When a vanadium atom occupying a silicon lattice site complexed with a magnesium atom occupying a silicon lattice site in 4H-SiC (4H polytype, charge state -1, first Si site: 4 C neighbours at 1.88–1.89 Å, second Si site: 4 C neighbours at 1.89–1.90 Å) is calculated with r2SCAN (remark: such values missed their lab check), the Si 2p ΔBE (initial state, defective minus perfect crystal, 2-atom average at 3.5 Å from the defect center) is -0.61 eV, the mean Si 2p BE shift vs. defect-free bulk in the initial-state approximation (3 atoms 4.1 Å from the defect centre, lower-valued of 2 groups at this distance) is -0.63 eV, the initial-state Si 2p core-level binding energy shift relative to the pristine crystal, averaged over 2 atoms at 4.1 Å from the defect center (higher value of 2 inequivalent site types at that distance) is -0.11 eV and the initial-state Si 2p core-level binding energy shift relative to the pristine crystal for an atom 4.4 Å from the defect center is -0.08 eV.

When Si on Hf's site next to a vacancy of O in HfSiO4 (I41/amd) (charge 0) is calculated with r2SCAN (remark: such values missed their lab check; the frozen core may make Si's shifts 10 to 20% too large), the initial-state Si 2p core-level binding energy shift relative to the pristine crystal for an atom 1.3 Å from the defect center is 2.70 eV, the initial-state Si 2p core-level binding energy shift relative to the pristine crystal for an atom 2.7 Å from the defect center is -0.93 eV and the initial-state Si 2p core-level binding energy shift relative to the pristine crystal for an atom 3.1 Å from the defect center is 0.62 eV.